Simulation summary

| crystal | case | method | remark | result |
|---|---|---|---|---|
| N_O with added H near the a-Al2O3/a-InGaZnO4 interface | 2.7 Å into the amorphous Al2O3 from interface 1 | HISS | one site in one model; a metastable level in HSE06; the passivant doesn't stay bonded at the defect; includes a wider rearrangement of the stack; an unsure charge correction; its depth differs with its charge; the same calculation in HSE06 missed its lab check | (+5/+4) charge transition level above the VBM of amorphous InGaZnO4 3.13 eV; (+4/+3) charge transition level above the VBM of amorphous InGaZnO4 2.42 eV |
| O vacancy with 2 added H atoms near the amorphous HfO2/amorphous InGaZnO4 interface | 2.0 Å into the amorphous InGaZnO4 from interface 2 | HISS | one site in one model; one charge is only metastable; the glass itself may hold the carrier; the passivant doesn't stay bonded at the defect; the same calculation in HSE06 missed its lab check | (+4/+3) charge transition level above the VBM of amorphous InGaZnO4 4.01 eV |
| O-vacancy center (2 adjacent O exchanged for 2 N) near the interface in model 2 of the all-amorphous SiO2-on-InGaZnO4 heterostructure | 1.3 Å into the amorphous InGaZnO4 from interface 2 | r²SCAN | one site in one model; a metastable level in HSE06; the glass itself may hold the carrier; a nearby site is lower; a lower state of another sort isn't counted; the defect moves or rebonds away from this site; includes a wider rearrangement of the stack; the same calculation in HSE06 missed its lab check | (+3/+2) charge transition level above the VBM of amorphous InGaZnO4 0.88 eV |